Simulation summary

Within r2SCAN+rVV10, Ta on W's site beside a vacancy of S in free-standing monolayer 2H-WS2 (remark: not checked against measurements) is found to have a formation energy when neutral (from bcc Ta, bcc W and α-S) of 2.47 eV.
Nb_Mo defect in a free-standing 2H-MoS2 monolayer was studied in rev-vdW-DF2 (remark: a lower bound, as the guest's own compounds aren't counted; not checked against measurements), where its formation energy when neutral (Mo-rich, with Nb from bcc Nb) equals -0.22 eV and its formation energy when neutral (S-rich, with Nb from bcc Nb) equals -2.89 eV.
adsorbed Pt atom (Pt_ad) on free-standing monolayer 1T-SnS2 was studied in r2SCAN+rVV10 (remark: not checked against measurements), where its formation energy when neutral (from fcc Pt) equals 1.09 eV.
a vacancy of Se beside a vacancy of Se in the same plane in free-standing monolayer 1T-HfSe2 was studied in rev-vdW-DF2 (remark: depends on the cell's size; not checked against measurements), where its formation energy when neutral (from solid Se) equals 5.70 eV, its formation energy when neutral (Hf-rich) equals 1.87 eV and its formation energy when neutral (Se-rich) equals 5.70 eV.
Within hybrid DFT (HSE06), an adatom of H on free-standing pentagonal monolayer PdSe2 (remark: a hybrid suits the metal reservoir poorly; not checked against measurements) is found to have a formation energy when neutral (from H2 gas) of 1.09 eV.
Within rev-vdW-DF2, the V_S–V_S vacancy pair (adjacent sites, same plane) in free-standing puckered ML SnS (remark: the same atoms are lower as another defect; not checked against measurements) is found to have a formation energy when neutral (from α-S) of 4.01 eV, a formation energy when neutral (Sn-rich) of 2.34 eV and a formation energy when neutral (S-rich) of 4.01 eV.
a vacancy of S beside a vacancy of S in free-standing monolayer PdS2 (pentagonal) was studied in r2SCAN+rVV10 (remark: not checked against measurements), where its formation energy when neutral (from α-S) equals 4.60 eV, its formation energy when neutral (S-rich) equals 4.60 eV and its formation energy when neutral (Pd-rich) equals 3.95 eV.
an adatom of C on free-standing monolayer h-BN was studied in hybrid DFT (HSE06) (remark: not checked against measurements), where its formation energy when neutral (from graphite) equals 6.80 eV.